Calculated properties

crystal & system & functional & remark & areal density of N(film)–Rh(electrode) contacts [per nm²] & closest N(film)···Rh(electrode) contact [Å] & mean contact distance d(N_film–Rh_electrode) [Å] & areal density of Sc(film)–Rh(electrode) contacts [per nm²] & closest Sc(film)···Rh(electrode) contact [Å] & mean contact distance d(Sc_film–Rh_electrode) [Å] \\
\hline
wurtzite-phase Ga0.67Sc0.33N(0001) layer between two rhodium (111) contacts held at the same potential & 8 cation planes thick, ordered alloy with zigzag chains of the rarer cation, fcc Rh strained to fit the film, abrupt single-domain model, at the interface that the polarization points away from & r2SCAN+rVV10 & not checked against measurements & 14.1 & 2.05 & 2.18 & 15.3 & 2.68 & 3.25 \\